Computed values

Ti2Si in I4/mcm, (111) surface by r2SCAN meta-GGA -> work function Φ 3.92 eV
CsCl-type CaHg in Pm-3m, no. 221, (110)-oriented surface by r2SCAN meta-GGA -> work function Φ 3.16 eV
ScAu2Al in Fm-3m, (211) surface by DFT-LDA -> work function Φ 4.23 eV
orthorhombic FeGaGe in Fddd, no. 70, (111)-oriented surface by r2SCAN meta-GGA -> work function Φ 4.27 eV
orthorhombic CaRu2Ga3 in Cmcm, no. 63, (110)-oriented surface by r2SCAN meta-GGA -> work function Φ 3.87 eV
A15 Mo3Ge in Pm-3n, (221) surface by r2SCAN meta-GGA -> work function Φ 4.18 eV
tetragonal Hf4TiC5 in I4/m, no. 87, (001)-oriented surface by r2SCAN meta-GGA -> work function Φ 4.21 eV
tetragonal ScTi2Co3 in P4/mmm, no. 123, (110)-oriented surface by r2SCAN meta-GGA -> work function Φ 4.10 eV
orthorhombic HfZrC in Imma, no. 74, (110)-oriented surface by r2SCAN meta-GGA -> work function Φ 3.60 eV
orthorhombic Ti5Fe3 in Immm, no. 71, (031)-oriented surface by r2SCAN meta-GGA -> work function Φ 3.63 eV
Nb4GaC2 in Cmcm, (023) surface by r2SCAN meta-GGA -> work function Φ 3.73 eV
orthorhombic BaPd5Si2 in Immm, no. 71, (103)-oriented surface by r2SCAN meta-GGA -> work function Φ 3.72 eV
hexagonal Sc3In, (0001)-oriented surface by r2SCAN meta-GGA -> work function Φ 3.80 eV
orthorhombic AuGa in Pnma, no. 62, (100)-oriented surface by DFT (PBEsol) -> work function Φ 4.52 eV
LaPd2ZnAl in P4/nmm, (112) surface by r2SCAN meta-GGA -> work function Φ 3.64 eV
tetragonal V3P in P42/n, no. 86, (210)-oriented surface by r2SCAN meta-GGA -> work function Φ 3.92 eV
hexagonal V2RuN in P63/mmc, no. 194, (10-10)-oriented surface by r2SCAN meta-GGA -> work function Φ 4.37 eV
Li2Pt in P6/mmm, (10-10) surface by r2SCAN meta-GGA -> work function Φ 2.70 eV
trigonal GdMg5Sb4 in P-3m1, no. 164, (0001)-oriented surface by r2SCAN meta-GGA -> work function Φ 2.74 eV
Heusler Rh2MnSn in Fm-3m, (221) surface by r2SCAN meta-GGA -> work function Φ 4.26 eV
hexagonal CrS in P63/mmc, no. 194, (10-10)-oriented surface by r2SCAN meta-GGA -> work function Φ 5.15 eV
monoclinic Zr4Zn2O in C2/m, no. 12, (100)-oriented surface by r2SCAN meta-GGA -> work function Φ 3.86 eV
tetragonal ZrCuSiAs in P4/nmm, no. 129, (102)-oriented surface by r2SCAN meta-GGA -> work function Φ 4.18 eV
A15 Nb3Ir, (110)-oriented surface by r2SCAN meta-GGA -> work function Φ 3.96 eV